Calculated properties

| Crystal | Space group | Case | Method | Remark | Result |
|---|---|---|---|---|---|
| β-Si₃N₄ | - | Tiᵢ, M_tot = 2 μ_B at q = +2, M_tot = 3 μ_B at q = +1 | r2SCAN meta-GGA | such energies were too low in their lab check | vertical photoluminescence energy for electron capture at charge +2 2.48 eV; vertical photoionization energy for electron emission from charge state +1 3.45 eV; vertical optical emission energy, defect to valence band, charge +1 before capture 1.54 eV; vertical photoionisation energy for hole release from charge state +2 2.51 eV |
| monoclinic HfO2 | P21/c | Al on Hf's site, net spin 1 μB at charge 0 and 0 μB at charge -1 | HSE06 hybrid DFT | the same atoms are lower as another defect; such energies were too low in their lab check | vertical photoluminescence energy for electron capture at charge 0 3.44 eV |